Calculated properties

Within r2SCAN+rVV10, orthorhombic BaPd2Ga [Pmmn] is found to have a plasma frequency along the a axis of 5.35 eV, a ħω_p,b of 4.44 eV, an ωp,c of 2.04 eV and an ωp (maximum over directions) of 5.35 eV.

Within r2SCAN+rVV10, trigonal TlSn2Te3 [P-3m1] is found to have a plasma frequency along the a axis of 3.20 eV, a ħω_p,b of 3.20 eV, an ωp,c of 3.59 eV and an ωp (maximum over directions) of 3.59 eV.

Within r2SCAN+rVV10, tetragonal Pb4InTe5 [I4/mmm] is found to have a plasma frequency along the a axis of 2.44 eV, a ħω_p,b of 2.44 eV, an ωp,c of 1.29 eV and an ωp (maximum over directions) of 2.44 eV.

Within r2SCAN+rVV10, cubic Cs2HgInBr6 [Fm-3m] is found to have a plasma frequency along the a axis of 2.63 eV, a ħω_p,b of 2.63 eV, an ωp,c of 2.63 eV and an ωp (maximum over directions) of 2.63 eV.

Within r2SCAN+rVV10, trigonal Ge2Sb2S5 [P-3m1] is found to have a plasma frequency along the a axis of 0.89 eV, a ħω_p,b of 0.89 eV, an ωp,c of 0.69 eV and an ωp (maximum over directions) of 0.89 eV.

Within r2SCAN+rVV10, cubic Cs2HgAsBr6 [Fm-3m] is found to have a plasma frequency along the a axis of 2.74 eV, a ħω_p,b of 2.74 eV, an ωp,c of 2.74 eV and an ωp (maximum over directions) of 2.74 eV.

CrB-type YSi [Cmcm] was studied in r2SCAN+rVV10, where its plasma frequency along the a axis equals 2.10 eV, its ħω_p,b equals 2.85 eV, its ωp,c equals 5.66 eV and its ωp (maximum over directions) equals 5.66 eV.

Within r2SCAN+rVV10, Hf2Se3 [Cc] is found to have a plasma frequency along the a axis of 3.64 eV, a ħω_p,b of 3.80 eV, an ωp,c of 1.50 eV and an ωp (maximum over directions) of 3.80 eV.

monoclinic LuSc3Mn4Si4 [Pm] was studied in r2SCAN+rVV10, where its plasma frequency along the a axis equals 1.25 eV, its ħω_p,b equals 1.76 eV, its ωp,c equals 1.32 eV, its ωp (maximum over directions) equals 1.76 eV and its difference in squared plasma frequency (majority spin minus minority spin) equals 0 eV².

Within r²SCAN, KNb2S4 [Imm2] is found to have a plasma frequency along the a axis of 2.60 eV, a ħω_p,b of 0.18 eV and an ωp,c of 2.73 eV.

Within r2SCAN+rVV10, tetragonal NaSn3Se4 [I4/mmm] is found to have a plasma frequency along the a axis of 3.60 eV, a ħω_p,b of 3.60 eV, an ωp,c of 2.18 eV and an ωp (maximum over directions) of 3.60 eV.

cubic Zr2RhCu [Fm-3m] was studied in r2SCAN+rVV10, where its plasma frequency along the a axis equals 5.02 eV, its ħω_p,b equals 5.02 eV, its ωp,c equals 5.02 eV and its ωp (maximum over directions) equals 5.02 eV.